Q: What does PBE give for an ultrathin sheet of NbSe2 (remark: without LO-TO splitting)?
A: The highest Γ-point phonon frequency is 285 cm-1.

Task: estimate the PET-OMAD-S (machine-learned potential) result for rocksalt ZrN (#225) (remark: without LO-TO splitting).
Answer: highest Γ-point phonon frequency 502 cm-1

Q: What does PBEsol give for orthorhombic LiGaS2 (#47) (at the lattice parameters of LiAlS2) (remark: without LO-TO splitting)?
A: The highest Γ-point phonon frequency is 361 cm-1.

Q: What does MACE-MPA-0 (machine-learned potential) give for rhombohedral Ca2HgB2O6 (#166) (remark: without LO-TO splitting)?
A: The highest Γ-point phonon frequency is 1177 cm-1.